Computed values

formula & symmetry & theory & heat of formation [eV/atom] \\
\hline
LiCr$_{2}$As$_{3}$ & P6$_{3}$/mcm & PBE & -0.24 \\
HfZrNb2Te2 & P4mm & PBE & -0.48 \\
InOsTcO$_{6}$ & P-42$_{1}$m & r2SCAN & -1.48 \\
CaAl$_{2}$S$_{4}$ (calcium thioaluminate) & I-4 & r²SCAN+rVV10 & -1.59 \\
Ca(O$_{2}$)$_{2}$ (calcium superoxide) & I4/mmm & r2SCAN & -1.18 \\
Ba$_{2}$LaNbO$_{6}$ & R-3 & r2SCAN & -3.29 \\
RbFeTe$_{2}$ & I-4m2 & r²SCAN+rVV10 & -0.56 \\
BaDy2NiO5 & Immm & PBE & -2.70 \\
GdNiC2 & Amm2 & LDA & -0.40 \\
BaHgS2 & Pmc21 & r²SCAN+rVV10 & -1.40 \\
Li$_{2}$YAl & Cmcm & PBE & -0.13 \\
Sr$_{2}$Rh & I4/mcm & r2SCAN & -0.14 \\